compound  space group  theory  remark  result
RbMgInO3  Cmcm  r²SCAN  -  ΔEf -2.08 eV atom⁻¹
Al13Fe4  C2/m  r²SCAN  -  calculated bandgap 0.00 eV
Cl3NPr2  Ibam  r²SCAN  elastically unstable  elastic constant C11 76.4 GPa; elastic constant C12 34.8 GPa; elastic constant C13 19.0 GPa; elastic constant C22 90.1 GPa; elastic constant C23 32.6 GPa; elastic constant C33 106 GPa
Co2Zr5  C2/c  r²SCAN  -  maximum ρλ over the transport axes 42.7 ×10⁻¹⁶ Ω m²